[r2SCAN meta-GGA] Ba2Lu2CuAgS6 (Amm2, no. 38) (remark: doubtful: it includes the strain energy of another functional's geometry): ΔE_mix vs. Cmcm BaLuCuS3 and Cmcm BaLuAgS3 = 1.500 meV atom⁻¹